Calculated properties

Task: estimate the GGA-PBEsol result for a two-dimensional (2D) nanosheet of ZrSeTe (two layers, turned 180°, Se over Te).
Answer: density of states within about 0.2 eV of the Fermi level 0.248 states/eV per atom

Task: estimate the PW91 result for a two-dimensional (2D) nanosheet of PtClBr (two layers, parallel, Br over Cl).
Answer: density of states within about 0.2 eV of the Fermi level 2.009 states/eV per atom

Q: What does rev-vdW-DF2 give for a two-dimensional (2D) nanosheet of MgSiS3 (two layers, parallel, S over S)?
A: The density of states within about 0.2 eV of the Fermi level is 0.326 states/eV per atom and the binding energy of the two layers is 0.303 J/m².

Q: What does LDA give for a two-dimensional (2D) nanosheet of CrSe2?
A: The density of states within about 0.2 eV of the Fermi level is 0.884 states/eV per atom, the spin polarisation near the Fermi level is 87.79 % and the largest spin moment on one atom is 2.287 μB.

Task: estimate the LDA result for a two-dimensional (2D) nanosheet of In2Te3 (two layers, parallel, Te over a deeper Te).
Answer: density of states within about 0.2 eV of the Fermi level 0.386 states/eV per atom

Q: What does GGA-PBEsol give for a sheet of NbS2 (two layers, parallel, S over Nb)?
A: The density of states within about 0.2 eV of the Fermi level is 0.839 states/eV per atom.

Task: estimate the PBE+D3(BJ) result for a two-dimensional (2D) nanosheet of VS2 (two layers, parallel, S over a deeper S).
Answer: density of states within about 0.2 eV of the Fermi level 0.697 states/eV per atom and binding energy of the two layers 0.598 J/m²

Task: estimate the SCAN result for a two-dimensional (2D) nanosheet of TaSe2 (two layers, turned 180°, Se over Se).
Answer: density of states within about 0.2 eV of the Fermi level 0.772 states/eV per atom

Task: estimate the RPBE+D3 result for a two-dimensional (2D) nanosheet of SnTe2 (two layers, parallel, Te over a deeper Te) (remark: doubtful).
Answer: density of states within about 0.2 eV of the Fermi level 0.452 states/eV per atom

Q: What does LDA give for a sheet of TiTe2 (two layers, parallel, Te over Ti)?
A: The density of states within about 0.2 eV of the Fermi level is 0.492 states/eV per atom and the binding energy of the two layers is 0.236 J/m².

Q: What does LDA give for a sheet of FeBr2 (two layers, turned 180°, Br over a deeper Br)?
A: The density of states within about 0.2 eV of the Fermi level is 1.081 states/eV per atom, the spin polarisation near the Fermi level is -100 % and the largest spin moment on one atom is 3.442 μB.

Task: estimate the LDA result for a two-dimensional (2D) nanosheet of Al2GeI2 (two layers, turned 180°, I over I).
Answer: density of states within about 0.2 eV of the Fermi level 0.222 states/eV per atom and binding energy of the two layers 0.076 J/m²